Task: estimate the LAK on r2SCAN geometries result for the O atom (of those within 4 Å) whose 1s level changes most at interstitial H (charge -1) in low-density amorphous InGaZnO4 (5.53 g/cm³) (remark: such values missed their lab check; a learned potential made the glass; some sites include a lasting rearrangement of the glass; most sites probably have a lower form).
Answer: size of the quadrupole coupling C_Q of ¹⁷O (mean over the 4 sites where it's bonded to 2 In, 1 Ga and 1 Zn) 2.75 MHz